Simulation summary

NbPdSi [Pnma], -1% biaxial strain in the (001) plane | DFT-LDA | density of states within about 0.4 eV of the Fermi level: 0.574 states/eV per atom
trigonal CrTiZr2S8 [P-3m1], same cell size and shape as Zr2TiTaS8 | r2SCAN+rVV10 | density of states within about 0.4 eV of the Fermi level: 0.214 states/eV per atom | spin polarisation near the Fermi level: 58.97 % | largest spin moment on one atom: 2.877 μB
orthorhombic Al2CoSO8 [Cmmm] | DFT (PBEsol) | density of states within about 0.4 eV of the Fermi level: 0.247 states/eV per atom | spin polarisation near the Fermi level: -57.57 % | largest spin moment on one atom: 0.651 μB
orthorhombic Pt2CoMo [Pmm2], parallel magnetic moments | HSE06 hybrid DFT | density of states within about 0.4 eV of the Fermi level: 0.367 states/eV per atom | spin polarisation near the Fermi level: 26.32 % | largest spin moment on one atom: 2.371 μB
monoclinic SnV2HfS8 [P2/m], NM calculation | r2SCAN+D3(BJ) | density of states within about 0.4 eV of the Fermi level: 0.628 states/eV per atom | energy relative to the ferromagnetic start: 260.1 meV per V atom
monoclinic Mo7W5 [P2/m], +2% (001) biaxial strain, out-of-plane dimension fixed | MS2 (remark: doubtful) | density of states within about 0.4 eV of the Fermi level: 0.542 states/eV per atom
Ta5BSn3 [P63/mcm] | DFT (PBEsol) | density of states within about 0.4 eV of the Fermi level: 0.525 states/eV per atom
trigonal Hg2Mg4STe5 [P3m1] | TM | density of states within about 0.4 eV of the Fermi level: 0.279 states/eV per atom
trigonal Pb2W2S5Se3 [P3m1], same cell size and shape as W2Sn2S5Se3 | r2SCAN+rVV10 (remark: doubtful: a control may not isolate what it is meant to, or may not be quite as described) | density of states within about 0.4 eV of the Fermi level: 0.506 states/eV per atom
trigonal Re2Mo2S3Te5 [P3m1] | r2SCAN meta-GGA | density of states within about 0.4 eV of the Fermi level: 0.337 states/eV per atom | spin polarisation near the Fermi level: 27.26 % | largest spin moment on one atom: 0.779 μB
orthorhombic Al12WTa3 [Immm], +3% (001) biaxial strain, out-of-plane dimension fixed | mBEEF | density of states within about 0.4 eV of the Fermi level: 0.298 states/eV per atom
tetragonal ZnRu3Ta8 [P4/mmm] | r2SCAN meta-GGA | density of states within about 0.4 eV of the Fermi level: 0.714 states/eV per atom
tetragonal NiFeRh2Zr8 [P42_12], under biaxial strain of -0.75% in the (001) plane | DFT (PBEsol) | density of states within about 0.4 eV of the Fermi level: 1.195 states/eV per atom | energy relative to the unstrained cell: 1.308 meV/atom | mean in-plane stress, positive in tension: -1.727 GPa
KHf2PbO6 [C2/c], on the lattice of KTi2PbO6 | mBEEF | density of states within about 0.4 eV of the Fermi level: 0.180 states/eV per atom
monoclinic Ga2ScY3Se6 [Cm], under biaxial strain of -0.8% in the (100) plane | HISS | density of states within about 0.4 eV of the Fermi level: 0.388 states/eV per atom | energy relative to the unstrained cell: 1.088 meV/atom | mean in-plane stress, positive in tension: -0.887 GPa
WCo2Pt [I-4m2], spins alternating (100) planes | r2SCAN meta-GGA | density of states within about 0.4 eV of the Fermi level: 0.777 states/eV per atom | largest spin moment on one atom: 1.464 μB
tetragonal Ga2ZnCo9 [P4/mmm], -4.5% (001) biaxial strain, out-of-plane dimension fixed | DFT (PBEsol) | density of states within about 0.4 eV of the Fermi level: 1.438 states/eV per atom | spin polarisation near the Fermi level: -57.93 % | largest spin moment on one atom: 1.424 μB | mean in-plane stress, positive in tension: -24.98 GPa
TaW3S5Se3 [Cm], -2% biaxial strain in the (100) plane | GFN1-xTB (tight binding) | density of states within about 0.4 eV of the Fermi level: 0.421 states/eV per atom
monoclinic Ni3PdZr2HfP4 [Pm] | r2SCAN meta-GGA | density of states within about 0.4 eV of the Fermi level: 0.294 states/eV per atom
Ta8Ru3Cu [P4/mmm] | r2SCAN meta-GGA | density of states within about 0.4 eV of the Fermi level: 0.721 states/eV per atom | shear modulus (Hill average): 67.77 GPa | Young's modulus (Hill average): 185.7 GPa | elastic constant C11: 301.0 GPa | elastic constant C12: 257.4 GPa | elastic constant C13: 177.2 GPa
monoclinic Pt3Pd3Si8 [P2/m] | r2SCAN+rVV10 | density of states within about 0.4 eV of the Fermi level: 0.314 states/eV per atom
tetragonal GaMoTi4 [P4/mcc] | r2SCAN+rVV10 | density of states within about 0.4 eV of the Fermi level: 1.163 states/eV per atom
cubic MnF3 (manganese trifluoride) [Pm-3m], (110)-layered antiferromagnetic order | vdW-DF-cx | density of states within about 0.4 eV of the Fermi level: 0.365 states/eV per atom | largest spin moment on one atom: 3.462 μB; vs measured: MnF3 (monoclinic, C2/c): ordered moment 4 μB (for Mn, neutron diffraction)
hexagonal Co3Sc2Si [P6_3/mmc] | r2SCAN meta-GGA (remark: doubtful: two programs disagree under PBEsol) | density of states within about 0.4 eV of the Fermi level: 0.928 states/eV per atom